Simulation summary

| crystal | symmetry | method | result | experiment |
|---|---|---|---|---|
| Hg2GeSe4 | I-42m | PBEsol+D3(BJ) | calculated direct band gap 0.582 eV | Hg2GeSe4 (low-temperature tetragonal, I-4): band gap 1.17 eV |
| orthorhombic osmium tetraphosphide | C222₁, No. 20 | HSE12 | calculated direct band gap 2.100 eV; m_h* (harmonic average over directions) 0.382 m_e | OsP4 (h, triclinic, P-1): band gap 0.6 eV (powder, 450 to 500 K, thermal gap, twice the resistivity activation energy, resistivity vs temperature) |